First-principles data

Crystal & Case & Functional & Remark & e²qQ/h of ²⁷Al [MHz] & Electric field gradient asymmetry parameter & Spin-up minus spin-down electron count in the atom's Voronoi cell [electrons] & s-projected spin magnetization within the atom's PAW sphere [electrons] & Site-projected net spin of p character (PAW sphere) [electrons] & N$_{d}$↑ − N$_{d}$↓ in the atom's PAW sphere [electrons] \\
\hline
aluminum nitride & oxygen–oxygen defect pair (O$_\text{N}$–O$_\text{N}$), charge +1, spin 1/2, about Cs symmetry, nucleus: Al with 3 N at 1.88 to 1.91 Å and 1 O at 1.98 Å, 2.96 Å from the atom with the most spin, mean of 2 alike & HSE06 & this charge is never the stable one & 10.7 & 0.23 & 0.108 & 0.004 & 0.013 & 0.009 \\